Calculated properties

the gas-phase reaction Hf(CH3)2Cp2 + cyclo[CH2SiH2CH2SiH2] → Hf(CH2SiH2CH2SiH2CH3)(CH3)Cp2, second reactant: a molecular model of a carbosilane ring of two Si; surface modeled: a low-k organosilicate / r2SCAN-D4//ωB97X-D3(BJ) (remark: not checked against measurements; another of the model's groups binds in the highest saddle, which may lie too low) / activation enthalpy at 298 K (from separated reactants, singlet path): 154.7 kJ/mol
the gas-phase oxidative addition Ir(acac)(CO) + CH3CH2I → Ir(C2H5)(acac)I(CO), acac: acetylacetonate / PW6B95-D3(BJ)//ωB97X-D3(BJ) (remark: the same calculation in ωB97M-V missed its lab check on activation energies; backside and radical paths weren't searched) / activation enthalpy at 298 K (from separated reactants, singlet path): -59.6 kJ/mol
gas-phase reaction Al(dmap)Cl2 → Al(CH3N(CH2)CH3)Cl2 + CH3CHO, dmap: 1-dimethylamino-2-propoxide / RPBE//PBE0-D3(BJ) (remark: the same calculation in ωB97M-V missed its lab check on main-group barriers) / activation enthalpy at 298 K (one step): 219.0 kJ/mol
gas-phase reaction HfEt4 + H2S → HfEt3(SH) + C2H6 / ωB97M(2)//PBE0-D3(BJ) (remark: not checked against measurements; the barrier from the reactants' complex may be much higher) / activation enthalpy at 298 K (one step, from separated reactants): 8.3 kJ/mol
the gas-phase reaction Al(iPr)3 + HF → Al(iPr)2F + C3H8 / CCSD(T)//PBE0-D3(BJ) (remark: not checked against measurements; the reactants first form a complex; the barrier from the reactants' complex may be much higher) / activation enthalpy at 298 K (one step, from separated reactants): -22.4 kJ/mol
gas-phase protolysis Ir(Me-amd)(CO)2 + N2H4 → Ir(NH2NH)(CO)2 + HMe-amd, HMe-amd: N,N'-dimethylacetamidine, Me-amd: N,N'-dimethylacetamidinate / r2SCAN-D4//ωB97X-D3(BJ) (remark: the same calculation in ωB97M-V missed its lab check on activation energies; the saddle lies below the separated products) / activation enthalpy at 298 K (from separated reactants, singlet path): -34.8 kJ/mol
vapor-phase conversion of RhCl(CO)2 and SiH2I2 into RhI(CO)2 and SiH2ClI by exchange of ligands / r2SCAN-D4//ωB97X-D3(BJ) (remark: not checked against measurements; the saddle lies below the separated products) / activation enthalpy at 298 K (from separated reactants, singlet path): -60.1 kJ/mol
gas-phase abstraction Al(CH3CH(CH3)O)(CH3)2 + CH3 → Al(CH3CH(CH2)O)(CH3)2 + CH4 / PBE0-D3(BJ)//ωB97X-D3(BJ) (remark: the same calculation in ωB97M-V missed its lab check on activation energies) / activation enthalpy at 298 K (from separated reactants, doublet path): 36.6 kJ/mol
gas-phase abstraction Ir(EtCp)(chd) + CH3 → Ir(cyclo[CH2CHCHCHCHCH])(EtCp) + CH4, chd: 1,3-cyclohexadiene / PBE0-D3(BJ)//ωB97X-D3(BJ) (remark: the same calculation in ωB97M-V missed its lab check on activation energies) / activation enthalpy at 298 K (from separated reactants, doublet path): 18.8 kJ/mol
gas-phase reaction Ta(NtBu)(NEtMe)3 + HF → Ta(NtBu)F(NEtMe)2 + HNEtMe / ωB97M(2)//PBE0-D3(BJ) (remark: not checked against measurements; the reactants first form a complex; the barrier from the reactants' complex may be much higher) / activation enthalpy at 298 K (one step, from separated reactants): -34.2 kJ/mol
gas-phase reaction H2O + Si(CH3)(OSiH3)3 → CH4 + Si(OH)(OSiH3)3, second reactant: a molecular model of a methyl; surface modeled: a low-k organosilicate / CCSD(T)//ωB97X-D3(BJ) (remark: not checked against measurements) / activation enthalpy at 298 K (from separated reactants, singlet path): 180.2 kJ/mol
gas-phase reaction ZnH(iPr) → ZnH2 + propene / PBE0-D3(BJ) (remark: not checked against measurements) / activation enthalpy at 298 K (one step): 179.1 kJ/mol / activation entropy at 298 K and 1 bar (one step): 0 J/(mol K)
gas-phase reaction cyclo[CH(SiH3)CHCHCHCH] → cyclo[C(SiH2)CHCHCHCH] + H2 / RPBE//PBE0-D3(BJ) (remark: the same calculation in ωB97M-V missed its lab check on main-group barriers) / activation enthalpy at 298 K (one step): 270.6 kJ/mol
gas-phase reaction ZnMe(NHiPr) → ZnHMe + HN=CMe2 / ωB97M(2)//PBE0-D3(BJ) (remark: not checked against measurements) / activation enthalpy at 298 K (one step): 161.7 kJ/mol
gas-phase reaction GeH3(OiPr) → GeH4 + Me2CO / CCSD(T)//PBE0-D3(BJ) (remark: not checked against measurements) / activation enthalpy at 298 K (one step): 262.8 kJ/mol
gas-phase reaction Ru(tmm)(CO)2 + Si(OH)(CH3)(OSiH3)2 → RuH(OSi(CH3)(OSiH3)2)(tmm)(CO)2, second reactant: a molecular model of a silanol beside a methyl; surface modeled: a low-k organosilicate; tmm: trimethylenemethane / ωB97M-V//ωB97X-D3(BJ) (remark: not checked against measurements) / activation enthalpy at 298 K (from separated reactants, triplet path): 236.8 kJ/mol
gas-phase protolysis Ru(C2H5)Cp(CO)2 + N2H4 → Ru(NH2NH)Cp(CO)2 + C2H6 / PW6B95-D3(BJ)//ωB97X-D3(BJ) (remark: the same calculation in ωB97M-V missed its lab check on activation energies) / activation enthalpy at 298 K (from separated reactants, singlet path): 221.8 kJ/mol
the gas-phase reaction AsH2(OEt) → AsH3 + MeCHO / PBE0-D3(BJ) (remark: not checked against measurements) / activation enthalpy at 298 K (one step): 270.8 kJ/mol / activation entropy at 298 K and 1 bar (one step): 3 J/(mol K)
the gas-phase abstraction Co(tmeda)Cl2 + H → Co(CH3N(CH3)CH2CHN(CH3)CH3)Cl2 + H2, tmeda: tetramethylethylenediamine / PW6B95-D3(BJ)//ωB97X-D3(BJ) (remark: the same calculation in ωB97M-V missed its lab check on activation energies; spin-contaminated; part of the path wasn't followed, so the barrier may be higher) / activation enthalpy at 298 K (from separated reactants, triplet path): 20.0 kJ/mol
gas-phase reaction SiMe3(NHEt) → SiMe3(NH2) + C2H4 / r2SCAN-D4//PBE0-D3(BJ) (remark: not checked against measurements) / activation enthalpy at 298 K (one step): 274.2 kJ/mol
the gas-phase reaction Si(OCH3)3(CH2CH2CH3) + Si(OH)(CH3)(OSiH3)2 → Si(CH3)(OSiH3)2(OSi(OCH3)2(CH2CH2CH3)) + CH3OH, second reactant: a molecular model of a silanol beside a methyl; surface modeled: a low-k organosilicate / ωB97M-V//ωB97X-D3(BJ) (remark: not checked against measurements) / activation enthalpy at 298 K (from separated reactants, singlet path): 48.1 kJ/mol
gas-phase oxidative addition CoCp(CO) + H2O → CoHCp(OH)(CO) / r2SCAN-D4//ωB97X-D3(BJ) (remark: the same calculation in ωB97M-V missed its lab check on activation energies) / activation enthalpy at 298 K (from separated reactants, singlet path): 46.4 kJ/mol
gas-phase oxidative addition Rh(EtCp)(CO) + NH3 → RhH(EtCp)(NH2)(CO) / PW6B95-D3(BJ)//ωB97X-D3(BJ) (remark: the same calculation in ωB97M-V missed its lab check on activation energies) / activation enthalpy at 298 K (from separated reactants, singlet path): 8.8 kJ/mol
gas-phase protolysis Ni(CH2CHCH2)Cp + HI → NiCpI + CH3CHCH2 / PBE0-D3(BJ)//ωB97X-D3(BJ) (remark: the same calculation in ωB97M-V missed its lab check on activation energies) / activation enthalpy at 298 K (from separated reactants, singlet path): 32.0 kJ/mol
the gas-phase reaction W((CH3)3CN)2(N(CH3)2)2 → W((CH3)3CN)2(CH3NCH2) + HN(CH3)2 / ωB97M(2)//PBE0-D3(BJ) (remark: the same calculation in ωB97M-V missed its lab check on main-group barriers; the saddle lies below the separated products) / activation enthalpy at 298 K (one step): 184.5 kJ/mol
protolytic elimination of CH4 from B(CH3)3 + HCOOH to form B(CH3)2(OCHO) in the gas phase / ωB97M-V//ωB97X-D3(BJ) (remark: this method missed its lab check on activation energies) / activation enthalpy at 298 K (from separated reactants, singlet path): 34.5 kJ/mol
formation of W(SiCl2F)F5 from WF6 and SiCl2 via gas-phase insertion / ωB97M-V//ωB97X-D3(BJ) (remark: this method missed its lab check on activation energies) / activation enthalpy at 298 K (from separated reactants, singlet path): 47.5 kJ/mol
the gas-phase abstraction Ru(chd)(CO)3 + OH → Ru(cyclo[CH2CHCHCHCHCH])(CO)3 + H2O, chd: 1,3-cyclohexadiene / r2SCAN-D4//ωB97X-D3(BJ) (remark: the same calculation in ωB97M-V missed its lab check on activation energies) / activation enthalpy at 298 K (from separated reactants, doublet path): -34.0 kJ/mol
gas-phase reaction Sn(OtBu)2 → Sn(OH)(OtBu) + Me2C=CH2 / PBE0-D3(BJ) (remark: not checked against measurements) / activation enthalpy at 298 K (one step): 233.2 kJ/mol / activation entropy at 298 K and 1 bar (one step): 6 J/(mol K)
gas-phase reaction BEt3 + HF → BEt2F + C2H6 / CCSD(T)//PBE0-D3(BJ) (remark: not checked against measurements; the barrier from the reactants' complex may be much higher) / activation enthalpy at 298 K (one step, from separated reactants): 80.6 kJ/mol
gas-phase reaction TaF5 + H2O → TaF4(OH) + HF / ωB97M-V//PBE0-D3(BJ) (remark: not checked against measurements; the saddle lies below the separated products; the barrier from the reactants' complex may be much higher) / activation enthalpy at 298 K (one step, from separated reactants): 0.7 kJ/mol / Gibbs energy of activation at 298 K and 1 bar (one step, from separated reactants): 43 kJ/mol / Gibbs energy of activation at 500 K and 1 bar (one step, from separated reactants): 72 kJ/mol / Gibbs energy of activation at 700 K and 1 bar (one step, from separated reactants): 101 kJ/mol
gas-phase reaction HfCl3(NHtBu) → HfCl3(NH2) + Me2C=CH2 / r2SCAN-D4//PBE0-D3(BJ) (remark: not checked against measurements) / activation enthalpy at 298 K (one step): 242.1 kJ/mol